Calculated properties

compound  space group  system  method  remark  result
α-quartz SiO2  P3221  N on O's site next to interstitial Li, net spin 1 μB at charge -1 and 0 μB at charge -2, in a metastable form at charge -2  r²SCAN  one charge is never the lowest (negative U); the pair isn't bound at some charges; one vibration describes it poorly; such values missed their lab check  Huang–Rhys factor in charge state -1, starting from the geometry of charge state -2 75; effective mode energy in charge state -1, one-dimensional -1/-2 configuration coordinate 26 meV; effective mode energy in charge state -2, one-dimensional -1/-2 configuration coordinate 43 meV; photoluminescence linewidth at 0 K for recombination of a valence-band hole with the defect in charge state -2 0.73 eV
monoclinic gallium(III) oxide  -  O_i-H_i, total spin moment of 0 μB in the +1 charge state and 1 μB in the 0 charge state  HISS  a lower electronic state was found; one charge is never the lowest (negative U); one vibration describes it poorly; such values missed their lab check  Huang–Rhys factor in charge state +1, starting from the geometry of charge state 0 78; effective mode energy in charge state +1, one-dimensional +1/0 configuration coordinate 47 meV; effective mode energy in charge state 0, one-dimensional +1/0 configuration coordinate 45 meV
β-silicon nitride  -  Ge_Si-C_Si, net magnetization 1 μB (q = +1), 0 μB (q = 0), metastable geometry for q = 0  DD-r2SCAN  one vibration describes it poorly; from an extrapolated curve; such values missed their lab check  Huang–Rhys factor in charge state +1, starting from the geometry of charge state 0 34
ordered Hf0.5Zr0.5O2  #7  V_O-Ga_Hf, 2Hf+1Zr-coordinated O site (mean 2.11 Å), net spin polarization 1 μB in the 0 charge state and 0 μB in the -1 charge state  HSE06  one charge is never the lowest (negative U); one vibration describes it poorly; such values missed their lab check  Huang–Rhys factor in charge state 0, starting from the geometry of charge state -1 67; effective mode energy in charge state 0, one-dimensional 0/-1 configuration coordinate 23 meV; Huang–Rhys factor in charge state -1, starting from the geometry of charge state 0 74; effective mode energy in charge state -1, one-dimensional 0/-1 configuration coordinate 19 meV; photoluminescence linewidth at 0 K for recombination of a conduction-band electron with the defect in charge state 0 0.44 eV
wurtzite zinc(II) oxide  #186  P_O, net magnetization 0 μB (q = +3), 1 μB (q = +2), metastable geometry for q = +3  r²SCAN  the same atoms are lower as another defect; it has rearranged away from the named sites; one charge is never the lowest (negative U); one vibration describes it poorly; from an extrapolated curve; such values missed their lab check  Huang–Rhys factor in charge state +3, starting from the geometry of charge state +2 47; Huang–Rhys factor in charge state +2, starting from the geometry of charge state +3 49
zinc-blende ZnSe  F-43m  interstitial H, net spin 0 μB at charge +1 and 1 μB at charge 0  DD-r2SCAN  a lower electronic state was found; one charge is never the lowest (negative U); one vibration describes it poorly; such values missed their lab check  Huang–Rhys factor in charge state +1, starting from the geometry of charge state 0 120; effective mode energy in charge state +1, one-dimensional +1/0 configuration coordinate 23 meV; effective mode energy in charge state 0, one-dimensional +1/0 configuration coordinate 23 meV
baddeleyite (zirconium dioxide)  -  Zr_i, net magnetization 0 μB (q = 0), 1 μB (q = -1), metastable geometry for q = 0  r²SCAN  one vibration describes it poorly; from an extrapolated curve; such values missed their lab check  Huang–Rhys factor in charge state -1, starting from the geometry of charge state 0 31
hexagonal gallium(III) nitride  -  P_N-Ca_Ga, net magnetization 0 μB (q = +1), 1 μB (q = 0), metastable geometry for q = 0  r²SCAN  one vibration describes it poorly; from an extrapolated curve; such values missed their lab check  Huang–Rhys factor in charge state +1, starting from the geometry of charge state 0 41; Huang–Rhys factor in charge state 0, starting from the geometry of charge state +1 94
wurtzite aluminum nitride  #186  O_N, total spin moment of 1 μB in the 0 charge state and 0 μB in the -1 charge state  HISS  one charge is never the lowest (negative U); one vibration describes it poorly; such values missed their lab check  Huang–Rhys factor in charge state 0, starting from the geometry of charge state -1 39; effective mode energy in charge state 0, one-dimensional 0/-1 configuration coordinate 38 meV; Huang–Rhys factor in charge state -1, starting from the geometry of charge state 0 35; effective mode energy in charge state -1, one-dimensional 0/-1 configuration coordinate 40 meV; photoluminescence linewidth at 0 K for recombination of a valence-band hole with the defect in charge state -1 0.57 eV
tetragonal rutile stannic oxide  -  N_O, net magnetization 1 μB (q = +4), 2 μB (q = +3), metastable geometry for q = +4  r²SCAN  it has rearranged away from the named sites; the same atoms are lower as another defect; one charge is never the lowest (negative U); one vibration describes it poorly; one charge would lose its carrier to a band; from an extrapolated curve; such values missed their lab check  Huang–Rhys factor in charge state +4, starting from the geometry of charge state +3 45; Huang–Rhys factor in charge state +3, starting from the geometry of charge state +4 100
theta-aluminum oxide  -  V_Al, 4-coordinate Al site, mean Al–O bond length 1.77 Å, spin-only moments 2 μB (charge +1) and 3 μB (charge 0)  HISS  the spin is unsure; one vibration describes it poorly; from an extrapolated curve; such values missed their lab check  Huang–Rhys factor in charge state 0, starting from the geometry of charge state +1 150
bixbyite yttria  -  Sb_Y, Y site with 6 O ligands, mean bond length 2.28 Å, net spin moment 0 μB when the charge is 0 and 1 μB when it is -1, metastable geometry at charge 0  r²SCAN  one charge is never the lowest (negative U); one vibration describes it poorly; from an extrapolated curve; such values missed their lab check  Huang–Rhys factor in charge state -1, starting from the geometry of charge state 0 88
hexagonal lanthana  #164  Ni_La, net magnetization 2 μB (q = -1), 1 μB (q = -2), metastable geometry for q = -2  HSE06  it has rearranged away from the named sites; one vibration describes it poorly; such values missed their lab check  Huang–Rhys factor in charge state -1, starting from the geometry of charge state -2 42; effective mode energy in charge state -1, one-dimensional -1/-2 configuration coordinate 30 meV; Huang–Rhys factor in charge state -2, starting from the geometry of charge state -1 80; effective mode energy in charge state -2, one-dimensional -1/-2 configuration coordinate 17 meV
diamond-cubic Ge  Fd-3m  P on Ge's site next to Sb on Ge's site, net spin 1 μB at charge +1 and 0 μB at charge 0  HISS  one charge is never the lowest (negative U); it has rearranged away from the named sites; the pair isn't bound at some charges; one vibration describes it poorly; from an extrapolated curve; such values missed their lab check  Huang–Rhys factor in charge state 0, starting from the geometry of charge state +1 25
zinc-blende GaP  F-43m  Cl on P's site, net spin 1 μB at charge +1 and 0 μB at charge 0  HSE06  one charge is never the lowest (negative U); one vibration describes it poorly; such values missed their lab check  Huang–Rhys factor in charge state +1, starting from the geometry of charge state 0 110; effective mode energy in charge state +1, one-dimensional +1/0 configuration coordinate 13 meV; Huang–Rhys factor in charge state 0, starting from the geometry of charge state +1 29; effective mode energy in charge state 0, one-dimensional +1/0 configuration coordinate 19 meV
zinc-blende cadmium telluride  #216  H_i, total spin moment of 1 μB in the 0 charge state and 0 μB in the -1 charge state  HISS  one charge is never the lowest (negative U); one vibration describes it poorly; from an extrapolated curve; such values missed their lab check  Huang–Rhys factor in charge state -1, starting from the geometry of charge state 0 100